First-principles data

We ran HISS + one-dimensional multiphonon theory with HSE06 coupling on a missing zinc atom (VZn) in IGZO [P2/m, no. 10] (ordered cations, spin moment of 1 μB in the -1 charge state and 0 μB in the -2 charge state) (remark: one charge is never the lowest (negative U); from an extrapolated curve; near or past the s-wave limit, so it only shows fast capture; such values missed their lab check badly, and real capture can be far faster) and found that its direct NMP hole capture cross section, 300 K, charge state -2 is 3.1e-13 cm².
We ran HISS + one-dimensional multiphonon theory with HSE06 coupling on the hydrogen–nitrogen complex (H_i–N_i) in monoclinic hafnium dioxide (net spin moment: 1 μB for charge +1, 0 μB for charge 0, metastable defect configuration for charge +1) (remark: one charge is never the lowest (negative U); the host also self-traps holes; from an extrapolated curve; such values missed their lab check badly, and real capture can be far faster) and found that its direct NMP hole capture cross section, 300 K, charge state 0 is 2.6e-15 cm².
When the fluorine–vacancy complex (FC–VSi) in 4H-silicon carbide (on the hexagonal site of Si and the quasi-cubic site of C, magnetic moment 2 μB at charge +1 and 1 μB at charge 0, metastable configuration at charge 0) is calculated with r2SCAN + one-dimensional multiphonon theory with HSE06 coupling (remark: the carrier changes its orbital on the way; other routes probably dominate; such values missed their lab check badly, and real capture can be far faster), the direct NMP hole capture cross section, 300 K, charge state 0 is 3.9e-21 cm².
We ran r2SCAN + one-dimensional multiphonon theory with HSE06 coupling on niobium on the gallium site (NbGa) in CuAu-type As2GaIn (spin state with total moment 1 μB for defect charge +1 and 2 μB for defect charge 0) (remark: other routes probably dominate; depends on where the coupling is taken; such values missed their lab check badly, and real capture can be far faster) and found that its direct NMP hole capture cross section, 300 K, charge state 0 is 2.8e-19 cm².
We ran HISS + one-dimensional multiphonon theory with HSE06 coupling on the beryllium–vacancy complex (BeAl–VAl) in wurtzite aluminum nitride (spin state with total moment 1 μB for defect charge -1 and 0 μB for defect charge -2) (remark: the spin is unsure; may be a broken-symmetry spin state; the pair isn't bound at some charges; from an extrapolated curve; other routes probably dominate; such values missed their lab check badly, and real capture can be far faster) and found that its direct NMP hole capture cross section, 300 K, charge state -2 is 1.8e-20 cm².
When manganese on the gallium site (MnGa) in beta-gallia [C2/m, no. 12] (gallium site having 6 oxygen neighbours, mean distance 2.00 Å, excess of spin-up over spin-down worth 3 μB at charge +1 and 4 μB at charge 0) is calculated with HSE06 + one-dimensional multiphonon theory (remark: the host also self-traps holes; such values missed their lab check badly, and real capture can be far faster), the direct NMP hole capture cross section, 300 K, charge state 0 is 3.3e-17 cm², the direct NMP hole capture cross section, 150 K, charge state 0 is 2.1e-17 cm², the direct NMP hole capture cross section, 450 K, charge state 0 is 5.9e-17 cm², the hole trapping coefficient at 300 K via direct multiphonon emission, trap charge state 0 prior to capture is 2e-10 cm³/s and the local Arrhenius activation energy of the cross-section for capturing a hole at charge 0, near 300 K is 0.03 eV.
When In on Zr's site in monoclinic ZrO2 [P21/c] (net spin 2 μB at charge +1 and 1 μB at charge 0) is calculated with DD-r2SCAN + one-dimensional multiphonon theory with HSE06 coupling (remark: the same atoms are lower as another defect; the host also self-traps holes; from an extrapolated curve; near or past the s-wave limit, so it only shows fast capture; such values missed their lab check badly, and real capture can be far faster), the direct NMP hole capture cross section, 300 K, charge state 0 is 4.2e-14 cm².
When Si on N's site in beta-Si3N4 [P63/m] (on the N site with 3 Si neighbours at a mean 1.73 Å, net spin 0 μB at charge +1 and 1 μB at charge 0) is calculated with HISS + one-dimensional multiphonon theory with HSE06 coupling (remark: one charge is never the lowest (negative U); depends on where the coupling is taken; such values missed their lab check badly, and real capture can be far faster), the direct MPE electron capture cross section at 300 K (initial charge +1) is 3.8e-15 cm².
When vanadium (V, which isn't a vacancy) on Si's site in α-quartz SiO2 [P3221] (net spin 1 μB at charge 0 and 2 μB at charge -1) is calculated with HISS + one-dimensional multiphonon theory with HSE06 coupling (remark: such values missed their lab check badly, and real capture can be far faster), the direct MPE electron capture cross section at 300 K (initial charge 0) is 9.3e-23 cm².
When interstitial boron (B_i) in zinc blende GeSi (chemically ordered alloy, total spin moment of 0 μ_B in the +1 charge state and 1 μ_B in the 0 charge state, with the +1 state in a metastable geometry) is calculated with DD-r2SCAN + one-dimensional multiphonon theory with HSE06 coupling (remark: one charge is never the lowest (negative U); from an extrapolated curve; such values missed their lab check badly, and real capture can be far faster), the direct NMP hole capture cross section, 300 K, charge state 0 is 1.5e-16 cm².
We ran HISS + one-dimensional multiphonon theory with HSE06 coupling on a vacancy of Ge next to interstitial H in diamond-cubic Ge [Fd-3m] (net spin 0 μB at charge -1 and 1 μB at charge -2) (remark: the spin is unsure; other routes probably dominate; such values missed their lab check badly, and real capture can be far faster) and found that its direct MPE electron capture cross section at 300 K (initial charge -1) is 1.4e-20 cm².
We ran r2SCAN + one-dimensional multiphonon theory with HSE06 coupling on interstitial titanium (Ti_i) in wurtzite gallium(III) nitride [P63mc, no. 186] (spin state with total moment 1 μB for defect charge +3 and 2 μB for defect charge +2) (remark: one vibration describes it poorly; from an extrapolated curve; depends on where the coupling is taken; such values missed their lab check badly, and real capture can be far faster) and found that its direct MPE electron capture cross section at 300 K (initial charge +3) is 2e-13 cm².